According to DFT (LDA), Cr3Si-type Nb₃Sb ((001) plane strained biaxially by -3.6%, remaining dimensions unchanged) (remark: doubtful) has a density of states within about 0.2 eV of the Fermi level of 0.445 states/eV per atom.